First-principles data

Within DFT-LDA, the (10-10) surface of Fe5Sn (P-3m1) (3.5 Å film) is found to have a density of states within about 0.2 eV of the Fermi level of 0.972 states/eV per atom and a largest spin moment on one atom of 2.727 μB. Within DFT-LDA, the (100) surface of Nb4W5 (I4/mmm) (9.6 Å film) (remark: doubtful) is found to have a density of states within about 0.2 eV of the Fermi level of 0.991 states/eV per atom. Within r2SCAN+SOC, BiNbZr2 (110) (P4/mmm, No. 123) (12.9 Å film) is found to have a density of states within about 0.2 eV of the Fermi level of 0.732 states/eV per atom. The (110) surface of Ta8Ru (I4/mmm) (20.7 Å film) was studied in DFT (PBEsol), where its density of states within about 0.2 eV of the Fermi level equals 0.994 states/eV per atom.